{"formula": "interstitial hydrogen close to the interface of SiO2 with the (1-100) face of 4H-SiC", "case": "5.6 Å into the 4H-SiC from interface 2, bonded to 1 C at charge +1, bonded to 4 Si at charge -1", "xc": "TASK", "remark": "one site in one model; shallow levels aren't counted", "equilibrium charge state for EF = E_VBM of 4H-SiC [e]": 1, "defect charge state with the Fermi level at the conduction band edge of 4H-SiC [e]": -1}